Simulation summary

## BaHfAs₂O₈ (space group P-3), Bi_As defect, 1 out of 6
WC results
calculated largest Eg near the Fermi energy: 2.239 eV
calculated ε(lowest unoccupied) − ε(highest occupied): 1.925 eV

## IrRh₄ (space group R-3m)
GGA-PBEsol results
enthalpy of formation: -0.01 eV atom⁻¹

## Nb₃Au₂ (space group I4/mmm), Sb_Au defect, 1 out of 10
optB88-vdW results
remark: doubtful: it includes the strain energy of another functional's geometry
energy of substitution: 0.97 eV

## copper(III) fluoride (space group P6₃22), Zn_Cu defect, 1 out of 6
r2SCAN+D4 results
total spin magnetic moment of the cell: 1 μ_B
largest on-site spin moment: 1.131 μ_B

## YCuBC (space group P4/nmm)
SevenNet-0 (machine-learned potential) results
GH: 58.26 GPa
Hill-averaged Young's modulus: 151.3 GPa
elastic stiffness c11: 214.3 GPa
elastic stiffness c12: 94.63 GPa
elastic stiffness c13: 82.17 GPa
elastic stiffness c33: 187.1 GPa

## CaAu₇ (space group Fm-3m)
HISS results
DOS near EF (about ±0.4 eV): 0.279 states/eV per atom

## Ta2CoAl3 (space group R-3m)
BEEF-vdW results
volume: 14.8 Å3/atom

## HfTiBi (space group Pnma), (100) slab, 10.9 Å thick film
r²SCAN results
DOS near EF (about ±0.2 eV): 0.843 states/eV per atom

## BaCu₄As₂ (space group R-3m), (10-10) slab, 6.0 Å thick film
GGA-PBEsol results
average nearest-neighbor distance: 2.477 Å
vertical distance between the film's topmost and bottommost nuclei: 6.616 Å
minimum nearest-neighbour distance: 2.316 Å

## Bi2S3 (space group P-1), neutral S vacancy (5-fold site), 30-atom cell, S-rich
LDA results
remark: doubtful: it includes the strain energy of another functional's geometry
formation energy: 2.24 eV

## HfPtTe₄ (space group P-3m1), Hf_Te⁰ defect (next to 3 Hf), supercell size: 24 atoms, reference: pure elements
HSE06 results
remark: doubtful: it includes the strain energy of another functional's geometry
formation energy: 4.36 eV

## LaMn₆Sn₄Ge₂ (space group P6/mmm), (10-11) slab, 4.1 Å thick film
r²SCAN results
total magnetic moment per atom: 1.93 Bohr magnetons per atom

## Au₂Zn₃ (space group P-3m1), (10-10) slab, 11.1 Å thick film
r2SCAN+D3(BJ) results
calculated energy band gap: 0.00 eV

## La3Pt9ZnB2 (space group P-3m1), C substituting for B, 1 in 4
r²SCAN results
energy of substitution: 2.13 eV

## MgCd₄SeTe₄ (space group Cm)
HSE06 results
volume: 33.7 Å3/atom

## LaNi₆Cu₆ (space group C2/m)
r²SCAN results
unit cell dimension a: 9.588 Å
length of lattice vector b: 8.339 Å
unit cell dimension c: 4.714 Å

## TaIr (space group I4₁/amd)
GGA-PBEsol results
enthalpy of formation: -0.51 eV atom⁻¹

## PbSnSTe (space group Cm), (010) slab, 8.6 Å thick film
HISS results
calculated energy band gap: 1.42 eV

## SrMo6S8 (space group R-3)
r²SCAN results
enthalpy of formation: -1.06 eV atom⁻¹

## cadmium silicon phosphide chalcopyrite
GGA-PBEsol results
average electron effective mass: 0.34 mₑ

## ordered SbSe₁.₅S₀.₅ (space group Cm)
DSH results
calculated energy band gap: 1.36 eV

## K2GeF6 (space group Fm-3m)
r2SCAN+D3(BJ) results
calculated Eg (direct): 7.446 eV

## Ca2Ag (space group I4/mmm), (100) surface, 3.7 Å film
GGA-PBEsol results
surface energy per unit area: 0.77 J m⁻²

## In₃Al₂N₃As₂ (space group Cm), V_In⁰ defect (site 1 of 3), periodic cell with 30 atoms
r2SCAN+SOC results
DOS near EF (about ±0.4 eV): 0.226 states/eV per atom